According to r²SCAN, Rh₁₄NiCo (space group Amm2, orthorhombic) has a density of states at the Fermi energy of 1.23 per eV per atom.